Computed values

Compound	System	Theory	Remark	Energy relative to 0.875 perovskite BaTiO3 + 0.125 perovskite BiScO3 [meV per formula unit]
perovskite-type BaTiO3 in which bismuth replaces 1 of the barium atoms and scandium replaces 1 of the titanium atoms in 8 formula units	1 SQS cell, stress = 0	DFT-PBEsol	not checked against measurements	26.4